Calculated properties

heavily silicon-doped SnO₂ (P42/mnm) with 2.08% tin-site substitution (5.7×10²⁰ cm⁻³) (periodically repeated neutral dopants, lattice constants fixed at the undoped r2SCAN values, no SOC) was studied in LAK on r2SCAN geometries (remark: not checked against measurements), where its scattering potential of the dopant for conduction electrons (product of cell volume and r.m.s. matrix element, wave vector change 0.57 Å⁻¹, 1.07 eV from the band edge) equals 41 eV Å³.
3C-SiC (F-43m) with As on 3.7% of the C sites (1.8×10²¹ cm⁻³) (periodic array of neutral dopants, at the undoped r2SCAN lattice, no spin-orbit coupling) was studied in LAK on r2SCAN geometries (remark: not checked against measurements), where its scattering potential of the dopant for conduction electrons (product of cell volume and r.m.s. matrix element, wave vector change 0.96 Å⁻¹, 0.89 eV from the band edge) equals 84 eV Å³.
Al-doped GaAs (F-43m, 6.25% of Ga sites substituted, 1.4×10²¹ cm⁻³) (periodically repeated neutral dopants, lattice constants fixed at the undoped r2SCAN values, no SOC) was studied in LAK on r2SCAN geometries (remark: not checked against measurements), where its scattering potential of the dopant for conduction electrons (product of cell volume and r.m.s. matrix element, wave vector change 1.11 Å⁻¹, 0.41 eV from the band edge) equals 34 eV Å³.
heavily doped InP (F-43m) with 3.12% substitution of P by Bi ([Bi] = 6.1×10²⁰ cm⁻³) (periodically repeated neutral impurity, at the pure host's r2SCAN+rVV10 lattice constants, SOC not included) was studied in HSE06 on r2SCAN geometries (remark: not checked against measurements), where its scattering potential of the dopant for conduction electrons (product of cell volume and r.m.s. matrix element, wave vector change 0.93 Å⁻¹, 0.90 eV from the band edge) equals 60 eV Å³.
Within HSE06 on r2SCAN geometries, InGaZnO₄:Sb (R3m, 25% substitution on the Zn site, [Sb] = 3.1×10²¹ cm⁻³) (layered Ga/Zn ordering, periodically repeated neutral impurities of Cs symmetry, r2SCAN lattice of the pure host crystal, spin-orbit coupling not included) (remark: not checked against measurements) is found to have a scattering potential of the dopant for conduction electrons (product of cell volume and r.m.s. matrix element, wave vector change 1.12 Å⁻¹, 2.69 eV from the band edge) of 140 eV Å³.
InGaZnO₄:Sc (R3m, 25% substitution on the Ga site, [Sc] = 3.1×10²¹ cm⁻³) (crystal with separate Ga and Zn layers, neutral dopants in a periodic supercell, undoped r2SCAN lattice parameters, without SOC) was studied in r²SCAN (remark: not checked against measurements), where its scattering potential of the dopant for conduction electrons (product of cell volume and r.m.s. matrix element, wave vector change 1.12 Å⁻¹, 2.69 eV from the band edge) equals 56 eV Å³.
As-doped 4H-SiC (P6₃mc, 0.781% of Si sites substituted, 3.8×10²⁰ cm⁻³) (neutral dopant in a periodic supercell, quasi-cubic site with 4 C neighbors, undoped r2SCAN lattice parameters, 3m site symmetry, without SOC) was studied in TASK on r2SCAN geometries (remark: not checked against measurements; another form is close in energy, and other methods may prefer it), where its scattering potential of the dopant for conduction electrons (product of cell volume and r.m.s. matrix element, wave vector change 1.18 Å⁻¹, 0.00 eV from the band edge) equals 20 eV Å³.
Within TASK on r2SCAN geometries, heavily doped SiGe (F-43m) with 1.56% substitution of Ge by C ([C] = 3.7×10²⁰ cm⁻³) (neutral dopants arranged periodically in an ordered alloy, fixed undoped r2SCAN cell, without spin-orbit interaction) (remark: not checked against measurements) is found to have a scattering potential of the dopant for conduction electrons (product of cell volume and r.m.s. matrix element, wave vector change 0.57 Å⁻¹, 0.04 eV from the band edge) of 84 eV Å³.
heavily doped SiGe (F-43m) with 0.926% substitution of Ge by Sb ([Sb] = 2.2×10²⁰ cm⁻³) (neutral dopants arranged periodically in an ordered alloy, fixed undoped r2SCAN cell, without spin-orbit interaction) was studied in LAK on r2SCAN geometries (remark: not checked against measurements), where its scattering potential of the dopant for conduction electrons (product of cell volume and r.m.s. matrix element, wave vector change 0.38 Å⁻¹, 0.00 eV from the band edge) equals 31 eV Å³.
Within TASK on r2SCAN geometries, 4H-SiC (P63mc) with Sb on 0.781% of the Si sites (3.8×10²⁰ cm⁻³) (periodic array of neutral dopants, site beside 4 C (hexagonal), at the undoped r2SCAN lattice, site symmetry 3m, no spin-orbit coupling) (remark: not checked against measurements; another form is close in energy, and other methods may prefer it) is found to have a scattering potential of the dopant for conduction electrons (product of cell volume and r.m.s. matrix element, wave vector change 1.18 Å⁻¹, 0.00 eV from the band edge) of 3 eV Å³.
InGaZnO4 (R3m) with Hf on 25% of the In sites (3.1×10²¹ cm⁻³) (crystal with Ga and Zn in separate layers, periodic array of neutral dopants, at the undoped r2SCAN lattice, no spin-orbit coupling) was studied in TASK on r2SCAN geometries (remark: not checked against measurements), where its scattering potential of the dopant for conduction electrons (product of cell volume and r.m.s. matrix element, wave vector change 1.12 Å⁻¹, 2.69 eV from the band edge) equals 18 eV Å³.
Within LAK on r2SCAN geometries, InGaZnO₄:Al (R3m, 25% substitution on the In site, [Al] = 3.1×10²¹ cm⁻³) (crystal with separate Ga and Zn layers, neutral dopants in a periodic supercell, undoped r2SCAN lattice parameters, without SOC) (remark: not checked against measurements) is found to have a scattering potential of the dopant for conduction electrons (product of cell volume and r.m.s. matrix element, wave vector change 1.12 Å⁻¹, 2.69 eV from the band edge) of 21 eV Å³.